PBE run on Li2TaNbS6 (R3), -2% biaxial strain in the (0001) plane finished: strain along the (0001) plane normal = 1.496 %
PBE+D3(BJ) run on WMoS2Se2 (No. 156), -1.5% biaxial strain in the (0001) plane finished: strain along the (0001) plane normal = 0.544 %
PBE run on MgFeO3 (No. 148), -1% biaxial strain in the (0001) plane finished: strain along the (0001) plane normal = 0.815 %
PBEsol run on InCu3O2 (R-3m), -1.6% biaxial strain in the (0001) plane finished: strain along the (0001) plane normal = 1.830 %
r2SCAN run on HfV5CN5 (No. 156), -1.2% biaxial strain in the (0001) plane finished: strain along the (0001) plane normal = 0.837 %
r2SCAN run on MgCdSnGeO6 (No. 146), +3% biaxial strain in the (0001) plane finished: strain along the (0001) plane normal = -2.344 %
PBE run on ordered Hf0.2Zr0.8N (No. 166), +1% biaxial strain in the (0001) plane finished: strain along the (0001) plane normal = -0.863 %
PBE+D3(BJ) run on TaMoS4 (P-6m2), +2% biaxial strain in the (0001) plane finished: strain along the (0001) plane normal = -0.465 %